Simulation summary

SrLaBi in I4/mmm
functional: r²SCAN+rVV10
remark: the magnetic order is undecided
site magnetic moment (max.): 0.37 μB
saturation magnetic polarisation Js: 0.07 T
magnitude of the spin polarization at the Fermi level: 26 %
ferromagnetic stabilization energy relative to the lowest competing magnetic order: 0.0 meV per magnetic atom

EuGd2S4 in I-42d
functional: r²SCAN
remark: the magnetic order is undecided
site magnetic moment (max.): 7.00 μB
saturation magnetic polarisation Js: 0.53 T
ferromagnetic stabilization energy relative to the lowest competing magnetic order: -2 meV per magnetic atom